Simulation summary

## Ti2Si2O7 (space group C2/m, no. 12)
HSE06 results
cell volume per atom: 11.0 Å³ per atom